Computed values

Task: estimate the r2SCAN result for the V₃B₄(112) surface (Immm).
Answer: γ_surf 3.05 J m⁻²

Q: What does r2SCAN give for the (0001) surface of Ta4C3 (R3m)?
A: The γ_surf is 2.82 J m⁻².

Task: estimate the r2SCAN+rVV10 result for the Ni₅SbSe₂(001) surface (I4/mmm) (NSP calculation).
Answer: γ_surf 0.25 J m⁻²

Task: estimate the r2SCAN result for the InAlO₂(021) surface (Pbca).
Answer: γ_surf 0.84 J m⁻²

Q: What does PBEsol give for the ScC(112) surface (Pnma)?
A: The γ_surf is 1.76 J m⁻².

Task: estimate the PBEsol result for the (112) surface of ThGa2 (I41/amd).
Answer: γ_surf 1.31 J m⁻²

Q: What does r2SCAN give for the PrTiSbO₆(21̄1̄2) surface (P312)?
A: The γ_surf is 1.08 J m⁻².

Task: estimate the PBEsol result for the CaTi₂O₅(101) surface (Pmmn).
Answer: γ_surf 0.91 J m⁻²

Task: estimate the r2SCAN result for the hexagonal TaB₂(112̄2) surface.
Answer: γ_surf 1.71 J m⁻²

Task: estimate the r2SCAN+U result for the BaTa₂V₂O₁₁(0001) surface (R3̄m) (remark: may be polar).
Answer: γ_surf 1.76 J m⁻²

Q: What does r2SCAN give for the Pb₃(AsO₄)₂(112̄0) surface (R3̄m) (remark: perhaps lowered by a distortion)?
A: The γ_surf is 0.32 J m⁻².

Task: estimate the r2SCAN+rVV10 result for the Zr₅CuSb₃(101̄0) surface (P6₃/mcm).
Answer: γ_surf 1.47 J m⁻²

Task: estimate the r2SCAN+U result for the Li₂Zn₅Si₅O₁₆(001) surface (P1).
Answer: γ_surf 1.01 J m⁻²

Q: What does r2SCAN give for the La₂Ni₃(131) surface (Cmce) (NSP calculation)?
A: The γ_surf is 0.96 J m⁻².

Q: What does r2SCAN+rVV10 give for the Na₂Pb₃Br₈(0001) surface (R3̄m)?
A: The γ_surf is 0.22 J m⁻².

Q: What does r2SCAN give for the Na₄ThMo₄O₁₆(101) surface (I4₁/a)?
A: The γ_surf is 0.43 J m⁻².

Q: What does r2SCAN give for the (01-11) surface of TbFe2Al (P-3m1)?
A: The γ_surf is 1.57 J m⁻².

Q: What does r2SCAN give for the Sn₇WO₁₆(011) surface (Immm)?
A: The γ_surf is 1.02 J m⁻².

Task: estimate the r2SCAN+rVV10 result for the Bi₄As₃S(101̄) surface (Pm).
Answer: γ_surf 0.40 J m⁻²

Q: What does r2SCAN+U+rVV10 give for the CrTiNbO₆(101) surface (P4₂nm)?
A: The γ_surf is 1.75 J m⁻².

Q: What does r2SCAN give for the HfCuGe(001) surface (Pnma)?
A: The γ_surf is 1.77 J m⁻².

Task: estimate the r2SCAN result for the Hf₅Sn₂C₃(011̄5) surface (R3̄m).
Answer: γ_surf 1.95 J m⁻²

Task: estimate the r2SCAN result for the (211) surface of Mo3Sb7 (Im-3m).
Answer: γ_surf 0.93 J m⁻²

Q: What does r2SCAN+rVV10 give for the Cu₂ZnGeTe₃S(100) surface (Cm)?
A: The γ_surf is 0.52 J m⁻².